MnNi$_3$Ga [C2/c]
functional: PET-OMat-S (machine-learned potential)
volume: 11.7 Å^3/atom

magnesium cyanamide [R$\bar{3}$m], tungsten replacing magnesium, 1-in-13 replacement
functional: r2SCAN meta-GGA
unit cell dimension a: 3.252 Å
lattice parameter c: 14.22 Å
doped-site bond distance d$_{avg}$, averaged over the 6 nearest neighbours: 2.184 Å
relative change in volume per atom: -0.118 %

Tl$_5$BiSe$_4$ [C2/m], (010) slab, t$_{film}$ = 6.4 Å
functional: DFT (PBEsol)
mean nearest-neighbour distance: 2.923 Å
distance between the top and bottom atomic planes of the slab: 5.182 Å
shortest nearest-neighbor distance: 2.777 Å

RhNiZn2 [Fm-3m]
functional: DFT-LDA
near-Fermi-level density of states (DOS, window half-width ≈ 0.2 eV): 0.351 states/eV per atom
⟨v$_F$⟩: 5.416 10⁵ m/s

La4ZnAl2 [R-3m], (10-11) surface, 8.9 Å film
functional: r2SCAN meta-GGA
mean nearest-neighbour distance: 3.114 Å
distance between the top and bottom atomic planes of the slab: 7.508 Å
shortest nearest-neighbor distance: 3.084 Å

Ir$_3$B$_2$ [Fdd2], (010) slab, t$_{film}$ = 6.0 Å
functional: r2SCAN+SOC
surface energy: 2.82 J m⁻²

Zn5S4Te [I-4], (100) surface, 17.4 Å film
functional: r2SCAN meta-GGA
surface energy: 0.95 J m⁻²

MgMnIn$_4$Se$_8$ [R3m], phosphorus replacing selenium (next to 4 In), 1-in-16 replacement
functional: r2SCAN meta-GGA
remark: not the ground state
near-Fermi-level density of states (DOS, window half-width ≈ 0.4 eV): 0.162 states/eV per atom
degree of spin polarisation around E$_F$: 86.15 %
total magnetization of the cell: 8.997 μ_B
highest spin magnetic moment among all atomic sites: 4.339 μ_B